Simulation summary

| formula | symmetry | case | method | Voigt-Reuss-Hill Poisson ratio ν_VRH | polycrystalline longitudinal sound velocity [km s⁻¹] | polycrystalline shear wave velocity [km s⁻¹] | Debye characteristic temperature from elastic data [K] | experiment |
|---|---|---|---|---|---|---|---|---|
| TaMo2 | Fd-3m | - | r2SCAN meta-GGA | 0.392 | 5.161 | 2.178 | 285.1 | - |
| AlHf7N2 | No. 225 | - | HSE06 hybrid DFT | 0.324 | 4.450 | 2.269 | 290.2 | - |
| Cu4PdU | No. 216 | - | DFT (PBEsol) | 0.315 | 4.759 | 2.472 | 342.8 | - |
| CdO | No. 225 | on the lattice of CaO | r2SCAN meta-GGA | 0.327 | 4.772 | 2.421 | 336.0 | unstrained CdO (Fm-3m): Debye temperature 450 K |